Computed values

With r2SCAN+rVV10, we obtain for Pca2_1 ZrO₂:Ge (6.25% of cation sites) with the dopants placed in successive adjacent cation planes perpendicular to the polar phase's c axis (fully relaxed Zr₃₀Ge₂O₆₄ supercell) a mean net Bader charge of Ge of 2.50 e, a mean net Bader charge of Zr of 2.69 e and a mean net Bader charge of O of -1.34 e.
Calculations on the etch step (*O)2Si(OH)2 + H2O(g) + NH3(g) → (*O)Si(OH)3 + *OH + NH3(g) (H2O breaking the Si-O back bond, with NH3 as the proton's relay; once the site has reacted with 1 H2O) on single-silanol-terminated (101) surface of α-cristobalite SiO₂ with a hydroxyl density of 4.9 nm⁻² (simulation cell of 1.63 nm²) with r2SCAN+rVV10 (remark: this method missed its lab check on barriers; a higher saddle may lie on the way; the saddle covers only a later part of the step) yield a forward barrier from the adsorbed state of 0.89 eV and a transition-state energy relative to the separated reactants of -0.49 eV.
Calculations on a carbon interstitial in diamond-cubic germanium (most stable configuration of each charge state) with DD-r2SCAN (remark: the spin is unsure) yield a minimum principal component of the elastic dipole tensor for q = 0 (positive = expansive) of -2.7 eV, an intermediate eigenvalue of the elastic dipole tensor in charge state 0 (positive for lattice expansion) of 5.6 eV and a maximum eigenvalue of the elastic dipole tensor Pij for q = 0 (positive = expansive) of 15.3 eV.
With optB88-vdW//rev-vdW-DF2, we obtain for the reaction Al(CH3CH(CH2)CH3)I2* → Al(CH3CH(CH2)CH3)I* + I* on Al/Sc-terminated Al3Sc(111) (remark: this method puts whole depositions too far uphill) a ΔrE for separately adsorbed species of -0.11 eV.